First-principles data

Crystal	Symmetry	Functional	CBM effective mass [m₀]
SbNS2Cl6	Immm	r²SCAN+D3(BJ)	0.59